formula	space group	method	remark	result
Eu2O2(CN2)	P-3m1	r²SCAN	elastically unstable	density 6.05 g/cm³
Ba2ZrSe4	I4/mmm	r²SCAN+rVV10	-	volume 31.2 Å³/atom
Au2Ge3	P63/mmc	r²SCAN	-	formation energy 0.16 eV/atom
VOF3	P1	r²SCAN with spin–orbit coupling	-	valence spin splitting 0.00 meV; conduction spin splitting 0.00 meV
La4Ni3Cu	Pmm2	r²SCAN	-	field gradient Vzz (Cu) 5.36 ×10²¹ V/m²; field gradient's asymmetry (Cu) 0.63; quadrupole coupling size (Cu) 28.5 MHz; highest NQR line (Cu) 15.2 MHz
CaAlF5	P2_12_12_1	r²SCAN	-	mean electron effective mass 0.55 m_e
Hf4NiPt3	Pm	r²SCAN	-	states at Fermi level with spin-orbit coupling 0.60 per eV per atom; cohesive energy with spin-orbit coupling 6.53 eV/atom
RbPr2CuS4	Cmcm	HSE	4f levels left out	calculated least direct gap 1.82 eV
Sr2MgNi2	Immm	r²SCAN	-	unscreened plasma energy of free electrons 3.87 eV; least unscreened plasma energy over polarisations 3.11 eV; lowest plasmon 6.86 eV; plasmonic quality −ε1/ε2 at 633 nm 0.26; sunlight absorbed by an opaque piece 42 %; daylight through a 10 nm film 30 %
K2Sr2NpO6	C2/m	r²SCAN shifted to the HSE06 gap	-	onset of direct absorption at 1 per μm 5.36 eV; calculated onset above band gap 1.03 eV; onset of direct absorption at 10 per μm 5.45 eV; direct absorption at 589 nm 0.00 per μm; efficiency of an ideal solar cell 0.5 μm thick by direct absorption 0.0 %
V3CrB4	Pmm2	r²SCAN	-	interband ε2 (3 eV) 16; interband ε2 (5 eV) 11
Ba3Bi2Se6	C2/m	r²SCAN+rVV10 shifted to the HSE06 gap	-	refractive index at long wavelengths 2.87; electronic permittivity 8.22; refractive index at 589 nm 3.42; birefringence at long wavelengths 0.225; birefringence at 589 nm 0.597; onset of direct absorption at 1 per μm 1.94 eV